Simulation summary

According to SevenNet-l3i5 (machine-learned potential), monoclinic Cu3Sn4 (space group C2/m) (at the lattice parameters of Au3Sn4) has a lowest zone-centre optic mode frequency (negative when imaginary) of 30.66 cm^-1. According to MACE-MPA-0 (machine-learned potential), rhombohedral YSbO3 (space group R3m) has a mean atomic volume of 18 A^3/atom.